DFT results

When the gas-phase reaction InBr → In + Br is calculated with a collision-limit estimate on r2SCAN-D4//PBE0-D3(BJ) (remark: not checked against measurements; spin-orbit coupling is treated only roughly), the log10 of the upper-bound first-order rate constant (s⁻¹) in the high-pressure limit at 200 °C is -27.5, the log10 of the upper-bound first-order rate constant (s⁻¹) in the high-pressure limit at 300 °C is -20.2 and the log10 of the upper-bound first-order rate constant (s⁻¹) in the high-pressure limit at 400 °C is -15.1.
We ran ωB97X-D3(BJ) on gaseous Mo(NMe2)4⁻ (doublet, anion of: tetrakis(dimethylamido)molybdenum) (remark: the ion is at best metastable) and found that its E<sub>ZPE</sub> is 8.810 eV.
When the reaction CHCHCC* → C2H2* + C2* on Al/Rh-terminated RhAl(110) is calculated with optB88-vdW//rev-vdW-DF2 (remark: the same calculation in rev-vdW-DF2 missed its lab check), the energy barrier for the surface reaction from the adsorbed initial state is 1.48 eV.
When a c-HfO<sub>2</sub> (100) slab in vacuum (Fm-3m, 4 cation layers) (bare surfaces) is calculated with HSE06 on r2SCAN+rVV10 geometries (remark: not checked against measurements; the film left that phase as it relaxed, and what it became depends on the search; the k-mesh can miss a band edge), the energy from the valence band maximum to the vacuum level (average of both surfaces) is 8.33 eV, the electron affinity averaged over both surfaces is 2.96 eV and the computed E<sub>gap</sub> (counting any surface states) is 5.37 eV.
When gaseous V(O)H (name: hydridooxovanadium) is calculated with binary-encounter-Bethe (BEB) theory on Hartree-Fock orbitals with an ωB97M-V threshold (remark: not checked against measurements; Hartree-Fock's electronic state may differ from DFT's), the total electron ionization (EI) cross-section maximum is 5.65 Å² and the electron energy at the ionization cross section maximum is 80 eV.
We ran DFT-HSE06 on Y_S point defect in suspended monolayer 2H-MoS<sub>2</sub> (remark: a lower bound, as the guest's own compounds aren't counted; not checked against measurements) and found that its neutral defect formation energy under Mo-rich conditions, with μ_Y referenced to hcp Y is -0.29 eV and its neutral defect formation energy under S-rich conditions, with μ_Y referenced to hcp Y is 1.17 eV.
When a Ga atom (neighbours O at 1.85, 1.86 and 1.92 Å; nearest metal Ga at 3.02 Å; 1.77 Å from the defect) with the most spin in its sphere at an O vacancy (charge +1; the missing O was bonded to 2 Ga and 2 Zn; nearest metals Ga at 1.8 Å, Zn at 2.1 Å, Ga at 2.4 Å, Zn at 2.5 Å and Ga at 3.4 Å) in amorphous Ga-Zn-O with Ga:Zn = 2:1 is calculated with DFT-r2SCAN (remark: not checked against measurements; a learned potential made the glass; this method's Ga and In couplings were 30 to 70% too small in two measured radicals; the isotropic part lacks core polarization; this form is never the stable one in HSE06), the ⁶⁹Ga isotropic HFC constant is 3040 MHz, the ⁶⁹Ga principal hyperfine coupling (smallest in magnitude) is 2961 MHz, the intermediate-magnitude principal value of the ⁶⁹Ga hyperfine tensor is 2962 MHz and the ⁶⁹Ga hyperfine tensor eigenvalue of greatest magnitude is 3196 MHz.
We ran r2SCAN+rVV10 on polar orthorhombic (Pca21) Hf0.5Zr0.5O2 with Al on 6.25% of the cation sites and compensating vacancies on 1.56% of the O sites ((001) film at -1% biaxial strain, one quasi-random Hf15Zr15Al2O63 cell) (remark: not checked against measurements) and found that its lattice parameter a is 5.188 Å, its lattice constant b is 4.969 Å and its c lattice parameter is 5.081 Å.
When a suspended (110)-oriented film, 0.64 nm in thickness, of cubic Al1 Ir1 (space group Pm-3m) (3 layers of atoms, upper face decorated with ordered oxygen adatoms (7.9 nm⁻²), J ∥ [1-10], T = 300 K) is calculated with PBEsol + non-self-consistent spin-orbit coupling on rescaled r2SCAN geometries (remark: not checked against measurements), the width-normalized ballistic conductance at ΔE<sub>F</sub> = -0.2 eV is 3.66 G₀/nm, the width-normalized ballistic conductance at ΔE<sub>F</sub> = -0.1 eV is 3.56 G₀/nm, the width-normalized ballistic conductance at ΔE<sub>F</sub> = +0.1 eV is 3.49 G₀/nm and the width-normalized ballistic conductance at ΔE<sub>F</sub> = +0.2 eV is 3.31 G₀/nm.
We ran r2SCAN+rVV10 on wurtzite GaN with Zn on 8.33% of the cation sites and Si on 8.33% of the cation sites (stress-free, one quasi-random Ga40Zn4Si4N48 cell) and found that its effective CN of N is 3.8 and its mean N bond length is 1.922 Å.
We ran r2SCAN+rVV10 on polar orthorhombic (space group No. 29) Hf<sub>0.5</sub>Zr<sub>0.5</sub>O<sub>2</sub> co-substituted with Ga (6.25% of cation sites) and Sc (6.25% of cation sites) plus compensating O-site vacancies (3.12% of O sites) (zero stress, single Hf<sub>14</sub>Zr<sub>14</sub>Ga<sub>2</sub>Sc<sub>2</sub>O<sub>62</sub> SQS, single domain, axis 1 ∥ long axis, axis 3 ∥ P (fluorite reference)) (remark: not checked against measurements; a more distorted form of the stress-free polar phase is lower) and found that its e33 piezoelectric coefficient is -1.74 C m⁻², its e31 piezoelectric coefficient is -2.03 C m⁻², its e32 piezoelectric coefficient is -1.73 C m⁻², its e15 piezoelectric coefficient is -0.23 C m⁻² and its e24 piezoelectric coefficient is 0.50 C m⁻².
When the reaction [C11H19O2]* + Mo(CO)6 → [C11H19O2]Mo(CO)5* + CO at a full inhibitor layer of 2,2,6,6-tetramethyl-3,5-heptanedione (enol) (bound by Hthd + NH2* → C11H19O2* + NH3; 1.7 per nm²) on non-crystalline Si<sub>3</sub>N<sub>4</sub> with 4.3 surface NH<sub>2</sub> and 4.3 surface NH per square nanometer (at a gas pressure of 10 Pa, in a 1.16 nm² simulation cell) is calculated with transition-state theory on HSE06-D3(BJ)//r2SCAN+rVV10 (remark: not checked against measurements; its edge-sharing tetrahedra may be unusually reactive; one patch of a glass that a learned potential made; the slab has a lower form; with estimated vibrations), the Arrhenius activation energy E<sub>a</sub> with the adsorbed state as initial state, T = 250 °C is 2.04 eV, the log10 k<sub>fwd</sub> (k<sub>fwd</sub> in s⁻¹, adsorbed reactant) at 250 °C is -7.4, the log10(k<sub>rev</sub>/s⁻¹) at 250 °C is 8.6 and the log10 of the reactive sticking coefficient at 250 °C is -20.6.
When the gas-phase reaction MoOF4 + Si(OCH3)(OSiH3)3 → MoO(OSi(OSiH3)3)F3 + CH3F (second reactant: a molecular model of a methoxy group; surface modeled: silica) is calculated with PBE0-D3(BJ)//ωB97X-D3(BJ) (remark: not checked against measurements), the enthalpy of activation at 298 K (singlet pathway, from separated reactants) is 194.7 kJ/mol.
We ran RPBE on a 5-atom Mo cluster on TiN(111) terminated by a complete NH layer at the positions of the next N layer (non-reacted adsorption configuration) (remark: the same calculation in r2SCAN+rVV10 missed its lab check; rests on an intact structure that is metastable against reacting with the surface; an idealized termination) and found that its energy of the heaped or upright form less the flat-lying form is -4.00 eV.
We ran harmonic transition-state theory on rev-vdW-DF2 on MoCl<sub>5</sub>(ads) → MoCl<sub>4</sub>(ads) + Cl(ads) on tetragonal MoSi<sub>2</sub>(112) (Si termination, Si precoverage 16.9 nm⁻²) (slab cell with a surface area of 1.24 nm²) (remark: this method missed its lab check on clean surfaces' barriers; the surface itself rearranges; the layer rearranges into a lower form than its reference; the layer has a lower arrangement that the search missed; counts from the reactant's rearranged layer; the top may be too high, as its layer is in a higher form than the reactant's; may be too fast, as any rise to the separated fragments isn't counted) and found that its log10(k<sub>f</sub>/s⁻¹) at 200 °C is 8.0, its log10(k<sub>f</sub>/s⁻¹) at 300 °C is 8.9 and its log10(k<sub>f</sub>/s⁻¹) at 400 °C is 9.5.
We ran transition-state theory on RPBE with PBEsol's prefactor on the Mo monomer on a monolayer of Co strained pseudomorphically to Rh(111) (remark: not checked against measurements; the adatom is metastable, as it's lower once it enters or rearranges the surface; it's partly embedded in the top layer; the added element's arrangement is assumed; the prefactor is assumed, and may be tenfold off) and found that its atomic exchange rate per path, adatom with surface atom, at 25 °C is 14000 s⁻¹, its atomic exchange rate per path, adatom with surface atom, at 100 °C is 670000 s⁻¹, its atomic exchange rate per path, adatom with surface atom, at 250 °C is 5.6e+07 s⁻¹ and its atomic exchange rate per path, adatom with surface atom, at 400 °C is 6.5e+08 s⁻¹.